Computed values

α-cristobalite SiO$_{2}$(101) surface with 4.9 single silanol groups per nm², band of the bend of OH bonded to Hf and Si (one mode per cell) at the reacting site before the step O-HfCl3* + O → O-HfOCl2* + Cl (earlier: HfCl4 binds at O-H and loses Cl as HCl), 1.6 nm² supercell by GGA-PBEsol (remark: not checked against measurements; rough, from few k-points) -> I$_{IR}$ per cell (in-plane, x + y) 120 km/mol